Simulation summary

Calculations on the band of the symmetric C-H stretch of CH3 bonded to Si (9 modes per cell) on amorphous SiO2 slab terminated with 2.1 O-Si(CH3)3 and 2.1 OH per nm² of surface (1.5 nm² per periodic cell) with PBEsol (remark: not checked against measurements; one small patch, and a learned potential made the glass; rough, from few k-points) yield a per-cell infrared absorption intensity summed over x and y in the surface plane of 9.1 km/mol. Calculations on the band of the antisymmetric deformation of CH3 bonded to Si (6 modes per cell) at the reacting site after the step N-H* + SiMe3(NMe2) → N-SiMe3* + HNMe2 on AlN(10-10) surface with each top-layer Al capped by one NH2 and each top-layer N by one H (0.9 nm² per periodic cell) with PBEsol (remark: not checked against measurements; the product may have lower forms; rough, from few k-points) yield a per-cell infrared absorption intensity summed over x and y in the surface plane of 27 km/mol. Calculations on the band of the antisymmetric deformation of CH3 bonded to Si (mixed with the umbrella of CH3 bonded to N; 6 modes per cell) at the reacting site after the step SiMe3(NMe2) → SiMe3* + NMe2* on bare Si(100), with buckled dimers (p(2×2)) (1.2 nm² cell) with rev-vdW-DF2 (remark: not checked against measurements; the product may have lower forms) yield an infrared band strength per cell for out-of-plane polarisation of 3.6 km/mol. Calculations on the band of the Si-C stretch of CH2 bonded to C and Si (mixed with the skeletal bend at Si bonded to C, two Cl and N; 2 modes per cell) at the reacting site after the step N-H* + Si(nPr)Cl3 → N-Si(nPr)Cl2* + HCl on β-Si3N4(0001) with 6.0 NH2/nm² and 6.0 NH/nm² (1.5 nm² per periodic cell) with PBEsol (remark: not checked against measurements; the product may have lower forms; rough, from few k-points) yield a per-cell infrared absorption intensity summed over x and y in the surface plane of 130 km/mol. With PBEsol, we obtain for the band of the antisymmetric Hf-F stretch of F bonded to three Hf (mixed with the Hf-F stretch of F bonded to two Hf; 3 modes per cell) on fluorinated monoclinic HfO2(-111), with 18.3 F per nm² (1.3 nm² per periodic cell) (remark: not checked against measurements) an infrared band strength per cell for out-of-plane polarisation of 4.4 km/mol.